Simulation summary

Q: What does HSE06 give for the (311) surface of L12 PtNi3 in Pm-3m (6.5 Å film) (remark: doubtful)?
A: The total magnetic moment per atom is 0.83 Bohr magnetons per atom.

Q: What does vdW-DF give for the (11-20) surface of BaLaNO in R3m (9.4 Å film)?
A: The ionization potential is 1.67 eV.